Computed values

DFT-r2SCAN gives Al self-diffusion along the Σ7 (321)[-111] symmetric tilt grain boundary in fcc Al (remark: this method missed its lab check) a migration barrier of the Al vacancy (along [-111]) of 0.41 eV, a migration barrier of the Al vacancy (along [1-45]) of 0.41 eV, a migration barrier of the Al self-interstitial (along [-111]) of 0.73 eV and a migration barrier of the Al self-interstitial (along [1-45]) of 0.73 eV.